DFT results

| Compound | Symmetry | Case | Theory | Volume per atom [Å³/atom] |
|---|---|---|---|---|
| LaCu2BiO2Se2 | P4mm | +1.5% biaxial strain in the (100) plane | r2SCAN | 18 |